## CrSiAsO (No. 129)
r²SCAN results
d ln μ/d ln V of the magnetic moment μ: 0.22
bulk modulus (K): 36.6 GPa

## TaTi3O8 (No. 3)
r²SCAN+U results
mean Bader atomic volume of titanium: 7.3 Å³
mean Bader atomic volume of tantalum: 9.0 Å³
mean Bader atomic volume of oxygen: 12.3 Å³

## Ru3NbTa6 (No. 11)
r²SCAN results
5d orbital population per Ta atom (occupied states): 3.9
occupied Ta 5d band centre relative to EF: -2.65 eV
4d orbital population per Nb atom (occupied states): 4.4
occupied Nb 4d band centre relative to EF: -2.11 eV
4d orbital population per Ru atom (occupied states): 7.3
occupied Ru 4d band centre relative to EF: -3.33 eV

## Ca2Al2SnSi6O18(OH)2·2H2O (No. 14)
r²SCAN results
first-neighbor distance r(H–O): 0.97 Å
first-neighbor distance r(Si–O): 1.60 Å
first-neighbor distance r(Al–O): 1.73 Å
first-neighbor distance r(Sn–O): 2.02 Å
first-neighbor distance r(Ca–O): 2.40 Å

## NiNb3(PO4)6 (P1)
r²SCAN+U results
elastic stiffness C24: -9.3 GPa
elastic stiffness C25: -4.1 GPa
elastic stiffness C26: -1.1 GPa
elastic stiffness C34: -2.7 GPa
elastic stiffness C35: 2.0 GPa
elastic stiffness C36: -0.7 GPa

## ZnAg5 (No. 167)
r²SCAN results
Ag 4d partial density of states at the Fermi level per eV per Ag atom: 0.038
Zn 3d partial density of states at the Fermi level per eV per Zn atom: 0.004

## La3PrZr4O14 (R-3m)
r²SCAN results
4d orbital population per Zr atom (occupied states): 1.7
centre of gravity of the occupied Zr 4d states with respect to the top of the valence band: -2.66 eV
2p orbital population per O atom (occupied states): 4.9
centre of gravity of the occupied O 2p states with respect to the top of the valence band: -1.65 eV

## Ba2Ag5Al4Ge (Amm2)
r²SCAN results
electronic DOS at the Fermi energy: 0.29 per eV per atom

## Th2Li2As3O (No. 129)
r²SCAN results
formation energy: -1.75 eV/atom

## Ca19In8N7 (Fm-3m)
r²SCAN results
modulus of elasticity in shear: 36.6 GPa
Young's modulus: 88.7 GPa
Poisson's coefficient ν: 0.21
ρ: 3.74 g/cm^3
bulk modulus (K): 51.3 GPa
Ranganathan–Ostoja-Starzewski anisotropy index: 0.02

## ZrBaSe3 (No. 62)
r²SCAN+rVV10 results
first-neighbor distance r(Zr–Se): 2.57 Å
first-neighbor distance r(Ba–Se): 3.29 Å

## Pd3Sb2Se2 (No. 12)
r²SCAN results
first-neighbor distance r(Pd–Se): 2.48 Å
first-neighbor distance r(Pd–Sb): 2.69 Å

## AgCuRuF6 (P42nm)
HSE results
computed E_gap: 0.78 eV

## Y2SrSe3 (No. 164)
r²SCAN+rVV10 results
mean Bader atomic volume of strontium: 18.8 Å³
mean Bader atomic volume of yttrium: 16.3 Å³
mean Bader atomic volume of selenium: 33.9 Å³

## ZnCs3F6 (No. 12)
r²SCAN results
mean Bader atomic volume of cesium: 34.4 Å³
mean Bader atomic volume of zinc: 7.4 Å³
mean Bader atomic volume of fluorine: 15.9 Å³

## Hf3Ni8Ga (R3m)
r²SCAN results
magnetic polarization J: 0.020 T
degree of spin polarisation at the Fermi energy: 8 %